Computed values

single Ti adatom on diamond(111):H with every top C atom bearing one H / HSE06//r²SCAN+rVV10 (remark: the same calculation in r2SCAN+rVV10 missed its lab check on barriers; a barrier under about 0.01 eV isn't resolved) / Ea for hopping along the fast-diffusion direction: 0.004 eV
galena (PbS) (space group #225), molybdenum at an interstitial site (Mo_i) / HSE06 (remark: a lower state may be missing; spin-orbit coupling matters here, and is left out; less sure for a partly filled d or f shell; this method missed its lab check) / E(+4/+3) - E_VBM: 0.33 eV / E_CBM - E(+4/+3): 0.48 eV
NiSi (space group #62), Nb solute, rich limits set by the pure elements or spontaneous vacancies, ignoring other compounds / RPBE on r²SCAN geometries (remark: not checked against measurements; this route is in doubt) / Q_int (equilibrium, Ni-rich, from the most stable site): 3.70 eV / Q_int (equilibrium, Si-rich, from the most stable site): 3.79 eV
F/AlN(0001) at θ = 0.75 F per surface Al, C atom (bonded to 3 H and Al) of intact adsorbed AlMe3, coverage 1.00 per nm² / PBEsol ΔSCF on r²SCAN+rVV10 geometries (remark: its lab check passed, but had no case like this; the slab has an unscreened polarization field; the slab's own field lowers the top's lines by roughly 0.55 eV against the substrate's; a bond of the surface opens) / binding energy Eb of the carbon 1s level with respect to the vacuum level of the surface without adsorbates (calibrated to one measured line): 289.37 eV
MgO, nitrogen–vacancy defect pair (NO–VMg), charge 0, spin 1/2, about Cs symmetry, nucleus: O with 1 N at 1.42 Å and 3 Mg at 1.99 to 2.29 Å, 1.42 Å from the atom with the most spin / PBEsol on HSE06 geometries (remark: this charge is never the stable one) / ¹⁷O Fermi contact term: -12.5 MHz / A_dip(¹⁷O) (A∥ = A_iso + 2A_dip): -37.0 MHz / electric quadrupole interaction constant eQV_zz/h of O-17: -11.9 MHz / Voronoi spin population of the atom: 0.218 electrons
CH2C(CH)N* dissociation to CHC(CH)N* + H* on the CoSi2(110) surface exposing both Co and Si / RPBE//rev-vdW-DF2 / activation energy from the adsorbed reactant: 0.68 eV
otherwise unpassivated Ge(001)-(2×1), reaction I* + H* → HI(g) (recombinative desorption) at neighbouring atoms of two dimers in one row (Ge-I and Ge-H), 2.56 nm² cell / r²SCAN+rVV10 (remark: not checked against measurements) / overall reaction energy, products separated: 2.11 eV
Co at the Σ9 (221)[1-10] symmetric tilt grain boundary in fcc Rh, substituting for Rh, 4.62 solute atoms per nm² / r²SCAN + Landauer transport (remark: this method missed its lab check on pure metals' clean boundaries; the functionals differ widely on the added resistance; what a magnetic solute adds depends strongly on the functional; may not be converged) / RA_doped − RA_clean: 0.067 fΩ m² / resistance-area product: 0.472 fΩ m² / mean electron reflectance: 51.6 % / ballistic Landauer conductance per unit area: 1.093 ×10¹⁵ S/m²
4H-SiC, palladium-on-carbon substitution (PdC), 4H polytype, hexagonal (h) C site, neutral, 1e20 defects/cm³, 300 K, relaxation-time approximation / PBEsol (partly with r²SCAN force constants) + T-matrix and Boltzmann transport (remark: the same calculation in r2SCAN missed its lab check; from a small supercell, whose images affect the defect strongly) / phonon frequency at 50% cumulative lattice thermal conductivity: 2.6 THz / phonon mean free path at 50% cumulative thermal conductivity: 430 nm
non-crystalline Ga2O3, O atom (bonded to 3 Ga; 3.92 Å from the defect) at interstitial H (charge -1; as H on metal; nearest metals Ga at 1.6 Å, Ga at 2.0 Å, Ga at 3.1 Å, Ga at 3.6 Å and Ga at 3.6 Å) / LAK on r²SCAN geometries (remark: such values missed their lab check; a learned potential made the glass; usually not the lowest form at this charge) / ¹⁷O quadrupole coupling C_Q (eQV_zz/h): 3.57 MHz
GaN, rhodium-on-gallium substitution (RhGa), charge -1, spin 3/2, about C3v symmetry, nucleus: Ga with 4 N at 1.93 to 1.95 Å, 6.38 Å from the atom with the most spin, mean of 6 alike / HSE06 (remark: the isotropic part lacks core polarization) / smallest-magnitude principal value of the ⁶⁹Ga hyperfine tensor: 1.88 MHz / ⁶⁹Ga A-tensor eigenvalue of intermediate magnitude: 1.93 MHz / ⁶⁹Ga principal hyperfine coupling constant (largest in magnitude): 2.36 MHz
outward H diffusion at the (0001) surface of ferromagnetic Co, the most weakly bound atom of an adsorbed layer of 14.7 H atoms/nm² (7 per cell), with the others left on the surface, from its most stable site 2.15 to 4.3 Å deep to that up to 2.15 Å deep, no tunneling / rev-vdW-DF2 + harmonic transition-state theory (remark: not checked against measurements) / log₁₀(k/s⁻¹) at 200 °C: 6.2 / log₁₀(k/s⁻¹) at 300 °C: 7.4 / log₁₀(k/s⁻¹) at 400 °C: 8.2
tetragonal rutile SnO2, indium–niobium defect pair (InSn–NbSn), in its lowest form at each charge / HSE06 (remark: the supercell may bias an open shell's anisotropy; not checked against measurements) / (+1/0) charge transition level above the VBM at -1.5% hydrostatic volume change: 0.222 eV / (+1/0) charge transition level above the VBM at +1.5% hydrostatic volume change: 0.262 eV / Fermi level above EV at which the stable charge state changes between +1 and 0, with -2% biaxial strain in the (001) plane: 0.223 eV / Fermi level above EV at which the stable charge state changes between +1 and 0, with +2% biaxial strain in the (001) plane: 0.277 eV / defect level E(+1/0) − Ev, uniaxially stressed along [100] to -1% strain: 0.243 eV / defect level E(+1/0) − Ev, uniaxially stressed along [100] to +1% strain: 0.247 eV
SiO2/4H-SiC (polar faces), C atom (bonded to 4 Si at 1.86 to 1.90 Å; 3.2 Å from the defect's centre; 0.7 Å into the 4H-SiC from the interface at the C face (000-1) of 4H-SiC) at Si on C's site (charge 0; 0.4 Å into the 4H-SiC from the interface at the C face (000-1) of 4H-SiC) in a stack / PBEsol ΔSCF on HSE06 geometries (remark: atoms' shifts narrowly missed their lab check; one small model of the interface) / EB(C 1s, with defect) − EB(C 1s, same atom without defect): -0.02 eV / initial-state part of the defect-induced C 1s BE shift (same atom, with vs. without the defect): 0.06 eV / ΔEB^final(C 1s), screening term only, vs. the same atom without the defect: -0.08 eV
Pd_Ta substitutional defect in amorphous Ni50Ta50, mean over sites / RPBE on r²SCAN geometries (remark: the same calculation in r2SCAN missed its lab check; a learned potential made the glass; only 2 sites gave a value; sites were chosen for an easy hop of the host's atom) / vacancy-hop activation energy relative to Ta self-diffusion (migration barrier difference minus binding energy): 0.30 eV
reaction Ti(N(CH3)2)2(NH3)(Cp)* → Ti(N(CH3)2)(NH3)(Cp)* + N(CH3)2* on N/Ti-terminated TiN(100) / harmonic transition-state theory on r²SCAN+rVV10//rev-vdW-DF2 (remark: the same calculation in rev-vdW-DF2 missed its lab check on barriers; the barrier may be too low, as DFT didn't follow the whole path) / base-10 logarithm of the forward reaction rate constant in s⁻¹ at 200 °C: 7.8 / base-10 logarithm of the forward reaction rate constant in s⁻¹ at 300 °C: 8.6 / base-10 logarithm of the forward reaction rate constant in s⁻¹ at 400 °C: 9.1 / log10 of the reverse rate constant in s⁻¹ at 300 °C, per site at unit coverages: 4.6
aqueous oxidation of an edge SiF2-Si linkage in an H-terminated 10-atom Si cluster that represents the (100) surface, by H2O2 in the presence of HF, 3 further explicit waters, etchant at 1 mol/L, its parts already together, multistep oxidation / LC-ωPBE-D3(BJ)/SMD//B3LYP-D4 (remark: this method missed its lab check; the change with temperature is unreliable) / log10(k_Eyring/s⁻¹) per bond at 80 °C with 1 mol/L pre-associated etchant: 0.5
α-cristobalite SiO2(101) with 4.9 single silanols per nm², surface O atom (bonded to Si, and to W of the adsorbate; 0.3 Å below the adsorbate-free surface's top heavy atom) beside the adsorbed product of the step O-WCl4* + H2S → O-WCl3(SH)* + HCl (earlier: WCl5 binds at O-H and loses Cl as HCl), coverage 0.61 per nm² / PBEsol ΔSCF on r²SCAN+rVV10 geometries (remark: its lab check passed, but had no case like this; the product may have lower forms) / binding energy Eb of the oxygen 1s level with respect to the vacuum level of the surface without adsorbates (calibrated to one measured line): 538.38 eV / O 1s BE shift from the substrate signal: 0.44 eV
Ni2Al3 (space group #164), phosphorus hopping between interstitial positions, at rest P takes a site of Al and pushes that atom out, in the fastest direction, within the (001) plane, under 1 bar each of PH3 and H2, as if the solution stayed dilute and no compound formed / r²SCAN+rVV10 + harmonic transition-state theory on rescaled r²SCAN geometries and vibrations (remark: not checked against measurements; one saddle of the network is mostly a move of host atoms, with an assumed prefactor) / base-10 logarithm of the permeability in atoms per meter per second at 100 °C: 1.8 / base-10 logarithm of the permeability in atoms per meter per second at 400 °C: 11.4
amorphous In-Ga-O with In:Ga = 1:2, H atom (neighbours Ga at 1.56 Å (which has 4 O); nearest O at 2.62 and 2.63 Å; H at 2.29 Å) at an O vacancy holding two H (charge 0; as two H on metals; the missing O was bonded to 3 Ga; nearest metals Ga at 1.9 Å, Ga at 2.3 Å, Ga at 2.4 Å, Ga at 2.9 Å and Ga at 3.0 Å) / LAK on r²SCAN geometries (remark: such values missed their lab check, which had only other elements; a learned potential made the glass) / ²H C_Q: 0.081 MHz / asymmetry parameter of the nuclear quadrupole interaction: 0.09
amorphous In-Ga-Zn oxide (In:Ga:Zn = 5:1:3), In atom (with a share of the trapped electrons; neighbours O at 2.12, 2.14, 2.31 and 2.56 Å; nearest metal In at 2.83 Å; 1.66 Å from the defect) at an O vacancy holding one H (charge -1; as H on metal; the missing O was bonded to 2 In and 2 Zn; nearest metals In at 1.7 Å, In at 2.0 Å, Zn at 2.3 Å, Zn at 2.9 Å and Ga at 3.6 Å) / r2SCAN (remark: such values missed their lab check, which had only other elements; a learned potential made the glass; it may ionize in a larger cell; metals trap two of the electrons, and in HSE06 such forms are almost never as stable as charge +1; the sign means little, as η is near 1) / ¹¹⁵In NMR quadrupolar coupling parameter C_Q: 299 MHz / asymmetry parameter of the nuclear quadrupole interaction: 0.83
otherwise H-covered InN(0001), reaction NH2* + H* → NH3(g) (recombinative desorption) at two neighbouring top atoms (In-NH2 and In-H), H on three top atoms in four, 1.30 nm² cell / HSE06-D3(BJ)//r²SCAN+rVV10 (remark: not checked against measurements; a structure isn't fully relaxed; its electronic state is in doubt; the surface rearranged as it relaxed) / ΔEr to the adsorbed product state, prior to desorption: -0.10 eV / energy of desorption of the gaseous product: 1.44 eV
Al(CH3)3 adsorbed on Al-terminated γ-TiAl(110) precovered with 8.8 CH3 per nm², 1.37 nm² cell / optB88-vdW//rev-vdW-DF2 (remark: the same calculation in rev-vdW-DF2 missed its lab check on clean surfaces; the surface itself rearranges; an adsorbed state may be short-lived; it may split as it lands; the layer has a lower arrangement that the search missed; the search may have missed a lower arrangement of the layer; may include a further rebuilding of the surface; the layer is metastable) / adsorption energy E_ads (negative = bound): -0.63 eV
amorphous In-Ga-Zn oxide (In:Ga:Zn = 2:1:2), O atom (bonded to 1 In, 1 Ga and 1 Zn; 3.55 Å from the defect) at an O vacancy (charge +2; the missing O was bonded to 3 In and 1 Zn; nearest metals Zn at 2.0 Å, In at 2.2 Å, In at 2.6 Å, Zn at 2.8 Å and In at 3.2 Å) / LAK on r²SCAN geometries (remark: such values missed their lab check; a learned potential made the glass) / ¹⁷O quadrupole coupling C_Q (eQV_zz/h): 4.08 MHz